PBEsol run on Tl2CdSe2 (Pbam) finished: G_VRH = 7.57 GPa, isotropic Young's modulus in the Voigt–Reuss–Hill (VRH) scheme = 19.72 GPa, maximum zone-centre phonon frequency ω_max of the modelled cell = 253.5 cm-1, Voigt-Reuss-Hill Poisson ratio ν_VRH = 0.302, polycrystalline longitudinal elastic wave velocity vl = 1.827 km s⁻¹, isotropic aggregate VS = 0.972 km s⁻¹
PET-MAD-S 1.6+D3(BJ) (machine-learned potential) run on Ba4Cd4P4BrCl3 (R3m) finished: G_VRH = 8.64 GPa, isotropic Young's modulus in the Voigt–Reuss–Hill (VRH) scheme = 23.55 GPa, elastic stiffness constant C11 = 71.16 GPa, elastic stiffness constant C12 = 22.17 GPa, elastic stiffness constant C13 = 15.44 GPa, elastic stiffness constant C33 = 32.12 GPa
MACE-MPA-0 (machine-learned potential) run on RbLi2AcBi2 (P-3m1) finished: G_VRH = 13.22 GPa, isotropic Young's modulus in the Voigt–Reuss–Hill (VRH) scheme = 31.43 GPa, elastic stiffness constant C11 = 43.85 GPa, elastic stiffness constant C12 = 1.18 GPa, elastic stiffness constant C13 = 11.74 GPa, elastic stiffness constant C33 = 19.51 GPa
MACE-MPA-0 (machine-learned potential) run on Ir2CoNiRh2Al8 (Imm2) finished: G_VRH = 83.31 GPa, isotropic Young's modulus in the Voigt–Reuss–Hill (VRH) scheme = 214.3 GPa, maximum zone-centre phonon frequency ω_max of the modelled cell = 377.0 cm-1, mixing enthalpy with respect to Amm2 IrCoRhAl4 and Amm2 IrNiRhAl4 = -0.180 meV per atom, Voigt-Reuss-Hill Poisson ratio ν_VRH = 0.286, polycrystalline longitudinal elastic wave velocity vl = 6.070 km s⁻¹